{"compound": "TiSi2NbC4", "space_group": "P3m1", "system": "neutral vacant carbon site (next to 3 Si and 1 Ti), 32 atoms/cell", "method": "PBEsol", "density of states within about 0.4 eV of the Fermi level [states/eV per atom]": 0.341}
{"compound": "TaWN2 (11-20)", "space_group": "P3m1", "system": "film 6.0 angstroms in thickness", "method": "PBEsol", "remark": "doubtful: the cells may differ in a second way, such as a distortion that only some of them made, so their differences needn't come from the stated change", "surface energy [J/m2]": 1.41}